formula & system & method & remark & ⁶⁷Zn C_Q [MHz] & η$_Q$ \\
\hline
amorphous InGaZnO$_4$ with a low mass density of 5.53 g cm⁻³ & Zn atom (bonded to 4 O at 1.89 to 2.27 Å), non-defective cell, melt-quench realization 6 & r2SCAN meta-GGA & such values missed their lab check; a learned potential made the glass & 45.8 & 0.44 \\